Simulation summary

PBE0-D3(BJ) on r2SCAN+rVV10 geometries gives the reaction Hf-O + HBr → Hf-Br + H-O of one molecule with one Hf-O bond in amorphous HfO2 (at one 2.21 Å bond picked as typical, with the attacked Hf bonded to 6 O, and the leaving O to 4 Hf at angles of 92°, 97° and 121° to the bond) (remark: the same calculation in r2SCAN+rVV10 missed its lab check on reaction energies; a learned potential made the glass; other bonds change too; the search is unsure in glasses with a metal; the molecule falls apart with no barrier; includes a lasting rearrangement of the glass) a reaction energy ΔE referenced to the isolated molecule and the bare glass, negative if favorable of 1.20 eV.

RPBE//rev-vdW-DF2 gives the reaction MoCp(CO)2(NO)* → MoCp(CO)(NO)* + CO* on Mo(110) (remark: this method puts whole depositions too far uphill) a reaction energy for separately adsorbed reactants and products of -0.17 eV.

r2SCAN+rVV10//rev-vdW-DF2 predicts that the surface reaction CH3NCCH_ads → CH3N_ads + CHC_ads on RuAl(100), Al termination (remark: not checked against measurements) has a reaction energy for separately adsorbed reactants and products of 0.82 eV.

r2SCAN+rVV10 predicts that the reaction N-H* + MoO2Cl2 → N-MoOCl2(OH)* on AlN(0001) with 3/4 ML NH2 and 1/4 ML NH3 on the top-layer Al atoms (simulation cell cross-section 1.00 nm²) (remark: not checked against measurements; other bonds change too; the polar slab has an unscreened field) has a reaction energy from the separated reactants to the adsorbed products, with the surface annealed of -1.07 eV.

r2SCAN+rVV10//rev-vdW-DF2 predicts that the reaction AlCl3* + CuCl* → AlCl4* + Cu* on Al-terminated θ-CuAl2(001) (remark: this method puts whole depositions too far uphill; the surface itself rearranges) has a reaction energy for separately adsorbed reactants and products of -0.17 eV.

rev-vdW-DF2 predicts that the reaction W((CH3)3CN)* + O* → W(CH3C(CH2)(CH3)N)* + OH* on W(110) (remark: this method puts whole depositions too far uphill; a bond is so stretched that an adsorbate may be little more than its pieces; a ligand is bound by another atom than usual) has a reaction energy for separately adsorbed reactants and products of 1.08 eV.

HSE06-D3(BJ)//r2SCAN+rVV10 gives the reaction O-H* + SiMe3(NMe2) → O-SiMe3* + HNMe2 (SiMe3(NMe2) = (dimethylamino)trimethylsilane) on beta-Si3N4 (0001) with 6.0 OH and 6.0 NH groups per nm² (simulation cell cross-section 1.50 nm²) (remark: not checked against measurements; the slab has a lower form) an adsorbed-product state energy with respect to the isolated reactants of -1.60 eV, a reaction energy from the separated reactants to the separated products of -1.11 eV and an energy required to desorb the gaseous product of 0.49 eV.

optB88-vdW//rev-vdW-DF2 predicts that the reaction hfac* + O* → CF3C(O)CC(CF3)O* + OH* on Rh(211) (hfac: hexafluoroacetylacetonate) (remark: not checked against measurements) has a reaction energy for separately adsorbed reactants and products of 0.28 eV.

optB88-vdW//rev-vdW-DF2 gives the reaction RuF* → Ru* + F* on Ru(0001) precovered with 3.9 C per nm² (1.02 nm² cell) (remark: this method puts whole depositions too far uphill; the search may have missed a lower arrangement of the layer) a reaction energy for separately adsorbed reactants and products of 0.96 eV.

RPBE//r2SCAN+rVV10 predicts that the reaction Ru(C6H6)(chd) → C12H13Ru* + H* (by C-H scission; Ru(C6H6)(chd) = (benzene)(1,3-cyclohexadiene)ruthenium) on bare Co(0001) (0.84 nm² cell) (remark: not checked against measurements) has an adsorbed-product state energy with respect to the isolated reactants of 1.24 eV.

r2SCAN+rVV10 gives the etch step HBr(g) → Br (on 1 Ir) + H (on 1 O) (HBr splitting its H-Br bond, starting over Ir and O) on bare IrO2(110) (1.20 nm² cell) (remark: not checked against measurements) a product energy with respect to the separated reactants of -3.19 eV.

HSE06-D3(BJ)//r2SCAN+rVV10 predicts that the reaction AlMe3 → AlMe2* + Me* (dissociative adsorption) on bare α-Al2O3(0001) (slab area 1.37 nm² per cell) (remark: not checked against measurements; the path is probably at a poor site) has an energy change on forming the product from the separated reactants of -2.97 eV.

RPBE//rev-vdW-DF2 gives the loss of one H atom from adsorbed TiHNF to the N/Ti-terminated TiN(100) surface, leaving TiNF* and H* (remark: this method puts whole depositions too far uphill) a reaction energy for separately adsorbed reactants and products of 1.19 eV.

rev-vdW-DF2//r2SCAN+rVV10 predicts that the reaction [C2H5O]* + MoO2Cl2 → Cl* + [C2H5O]MoO2Cl at a full inhibitor layer of ethanol (bound by EtOH + OH* → C2H5O* + H2O; 4.1 per nm²), less one molecule per cell, on a-TiO2 (4.1 OH/nm²) (simulation cell cross-section 1.46 nm²) (remark: not checked against measurements; in the adsorbed product the ligand only bridges to the surface; one patch of a glass that a learned potential made) has an adsorbed-product state energy with respect to the isolated reactants of -1.15 eV.

RPBE//rev-vdW-DF2 gives the reaction MoO2* → MoO* + O* on Si-terminated hexagonal MoSi2(10-11) (remark: this method puts whole depositions too far uphill) a reaction energy for separately adsorbed reactants and products of 0.26 eV.

optB88-vdW//rev-vdW-DF2 predicts that the elementary step CH3CHCH* → CH2CHCH* + H* on the Si-terminated (011) surface of IrSi (axes b < a < c) (remark: not checked against measurements) has a reaction energy for separately adsorbed reactants and products of -0.20 eV.

RPBE//rev-vdW-DF2 gives the reaction CH3CNHCH2* → CH3CNCH2* + H* on Ni-terminated δ-Ni2Si(100) (axes b < a < c) (remark: not checked against measurements) a reaction energy for separately adsorbed reactants and products of 0.30 eV.

optB88-vdW//rev-vdW-DF2 gives the reaction PF2* → PF* + F* on Si-terminated NiSi2(111) (remark: not checked against measurements) a reaction energy for separately adsorbed reactants and products of -0.94 eV.

HSE06-D3(BJ)//r2SCAN+rVV10 predicts that the reaction Si-H* + HfCp2Cl2 → Si-Hf(C5H5)Cl2* + CpH (HfCp2Cl2 = dichlorobis(cyclopentadienyl)hafnium) on Si(100)-(2×1), with one H on each dimer atom (1.18 nm² cell) (remark: not checked against measurements) has an adsorbed-product state energy with respect to the isolated reactants of 0.53 eV, a reaction energy from the separated reactants to the separated products of 0.60 eV and an energy required to desorb the gaseous product of 0.07 eV.

rev-vdW-DF2 gives the reaction Ta(CH3O)* → Ta* + CH3O* on N-terminated ε-TaN(10-11) (remark: this method puts whole depositions too far uphill) a reaction energy for separately adsorbed reactants and products of 0.48 eV.

ωB97M-V//r2SCAN+rVV10 predicts that the reaction aniline → NHPh* + H* (by N-H scission) on hydroxylated m-ZrO2(-111) with 4.5 × 10¹⁴ bridging OH/cm² (simulation cell cross-section 1.33 nm²) (remark: not checked against measurements) has an adsorbed-product state energy with respect to the isolated reactants of -0.83 eV.

r2SCAN+rVV10 predicts that the reaction Ta(NMe2)5 → Ta(NMe2)4* + NMe2* (Ta(NMe2)5 = pentakis(dimethylamido)tantalum) at a full inhibitor layer of acetylacetone (enol) (bound by Hacac → C5H7O2* + ½ H2; 2.7 per nm²) on clean Cu(111) (simulation cell cross-section 1.48 nm²) (remark: not checked against measurements; a product has no bond to the surface, and might desorb; the inhibitors move aside, over an unknown barrier) has an adsorbed-product state energy with respect to the isolated reactants of 1.02 eV.

rev-vdW-DF2 gives the reaction Al(CH3)2* → Al(CH3)* + CH3* on Al/Ir-terminated IrAl(110) (remark: this method puts whole depositions too far uphill) a reaction energy for separately adsorbed reactants and products of -0.39 eV.

RPBE//rev-vdW-DF2 gives Co(C2H5)Cl(ads) → CoCl(ads) + C2H5(ads) on mixed-terminated (Al/Co) CoAl(110) (remark: this method puts whole depositions too far uphill; the program warned about an electronic state) a reaction energy for separately adsorbed reactants and products of -0.31 eV.